r2SCAN meta-GGA gives tetragonal MoPd₃Cu₂H (P4/mmm) a magnetic moment of 0.00 μB/atom.
r2SCAN meta-GGA predicts that hexagonal KNi₂As (P6₃/mmc) has a magnetic moment of 0.00 μB/atom.
r²SCAN+rVV10 gives Sr2Pd2GeP (P-6m2) a magnetic moment of 0.00 μB/atom.
r2SCAN meta-GGA predicts that trigonal Co₂TcO₆ (P-31m) (remark: the magnetic order is undecided) has a magnetic moment of 0.11 μB/atom.
r²SCAN+rVV10 gives Rb2SnI6 (Fm-3m) a magnetic moment of 0.00 μB/atom.
r²SCAN+rVV10 predicts that tetragonal KAuPo (I-4m2) has a magnetic moment of 0.00 μB/atom.
optB86b-vdW gives tetragonal mercurous bromide (HgBr) (I4/mmm) a magnetic moment of 0.00 μB/atom.
r2SCAN meta-GGA gives monoclinic Ca₂Ti₃O₈ (C2/m) a magnetic moment of 0.00 μB/atom.